| Compound | Space group | Theory | Result |
|---|---|---|---|
| ScGaGe | P63/mmc | DFT-r2SCAN | mass per unit volume 5.810 g/cc; mean NN distance 2.714 Å; a 4.448 Å; lattice parameter c 6.250 Å; average of the 7 shortest interatomic distances from the Ga site 2.818 Å |
| HfTaBa2O6 | P4/mmm | DFT-PBEsol | mass per unit volume 8.737 g/cc; mean NN distance 2.215 Å; a 4.104 Å; lattice parameter c 8.237 Å; average of the 6 shortest interatomic distances from the Hf site 2.065 Å |
| ZrTaSiGe | Pmm2 | DFT-r2SCAN | mass per unit volume 8.898 g/cc; mean NN distance 2.662 Å; a 3.737 Å; cell length b 7.663 Å; lattice parameter c 4.860 Å; average of the 12 shortest interatomic distances from the Ta site 2.920 Å |
| SiGe | Imm2 | DFT-r2SCAN | mass per unit volume 3.922 g/cc; mean NN distance 2.388 Å; a 3.922 Å; cell length b 3.925 Å; lattice parameter c 16.62 Å; average of the 4 shortest interatomic distances from the Si site 2.390 Å |